- Ga2AgBa (R-3m): r²SCAN hyperbolic spectral bandwidth Δ(ħω) 0.00 eV, mean ε2 over 800–2500 nm (interband only, no Drude term) 22
- Al4PdIrBa2 (Amm2): r²SCAN hyperbolic spectral bandwidth Δ(ħω) 0.00 eV, mean ε2 over 800–2500 nm (interband only, no Drude term) 33
- Sn8RhCa2 (P4/mmm): r²SCAN hyperbolic spectral bandwidth Δ(ħω) 0.00 eV, mean ε2 over 800–2500 nm (interband only, no Drude term) 82
- Sc8Ge3BiTe4 (R-3m): r²SCAN hyperbolic spectral bandwidth Δ(ħω) 0.00 eV, mean ε2 over 800–2500 nm (interband only, no Drude term) 9.0
- Ni2YGe (R-3m): r²SCAN hyperbolic spectral bandwidth Δ(ħω) 0.00 eV, mean ε2 over 800–2500 nm (interband only, no Drude term) 20
- Al2Au2AgCu2 (C2/m): r²SCAN hyperbolic spectral bandwidth Δ(ħω) 0.00 eV, mean ε2 over 800–2500 nm (interband only, no Drude term) 45
- Hf2BBi (P63/mmc): r²SCAN hyperbolic spectral bandwidth Δ(ħω) 0.00 eV, mean ε2 over 800–2500 nm (interband only, no Drude term) 26
- AgCuSr3 (C2/m): r²SCAN hyperbolic spectral bandwidth Δ(ħω) 0.00 eV, mean ε2 over 800–2500 nm (interband only, no Drude term) 32